Calculated properties

| Crystal | Space group | System | Theory | Remark | Result |
|---|---|---|---|---|---|
| ordered MgSe0.125S0.125Te0.75 | Pm, #6 | ε_[010] = -2%, uniaxial | r2SCAN | - | lowest optical phonon at the zone centre (negative if imaginary) 41.58 cm⁻¹ |
| InGa4AlN6 | P3m1, #156 | - | r2SCAN | - | lowest optical phonon at the zone centre (negative if imaginary) 64.81 cm⁻¹; mean electronic relative permittivity 5.597; long-wavelength refractive index (mean over directions) 2.366 |
| WSi3O8 | Immm, #71 | - | SevenNet-l3i5 (machine-learned potential) | - | lowest optical phonon at the zone centre (negative if imaginary) -156.3 cm⁻¹ |
| BaAg2Sn2 | I4/mmm, #139 | biaxially strained by -0.75% in the (100) plane | PET-OMAD-S (machine-learned potential) | - | lowest optical phonon at the zone centre (negative if imaginary) -27.61 cm⁻¹ |
| HfCo3 | Pm-3m, #221 | constrained to the HfIr3 lattice | r2SCAN | doubtful | lowest optical phonon at the zone centre (negative if imaginary) 35.44 cm⁻¹ |
| In2Ga2Al3Sb7 | R3m, #160 | - | PET-OMat-S (machine-learned potential) | - | lowest optical phonon at the zone centre (negative if imaginary) 23.03 cm⁻¹; mean lattice thermal conductivity at 300 K 8.899 W/(m K); lattice thermal conductivity across the c axis at 300 K 10.35 W/(m K); lattice thermal conductivity along the c axis at 300 K 5.997 W/(m K); mean lattice thermal conductivity at 300 K with a single isotope of each element 9.001 W/(m K) |
| ordered Ga0.25Al0.75As0.25Sb0.75 | P3m1, #156 | ε_[0001] = +1.2%, uniaxial | PBEsol | - | lowest optical phonon at the zone centre (negative if imaginary) 40.66 cm⁻¹ |
| hcp gold | - | uniaxial strain ∥ [11-20]: +1%, transverse dimensions constant | r2SCAN | - | lowest optical phonon at the zone centre (negative if imaginary) 32.40 cm⁻¹ |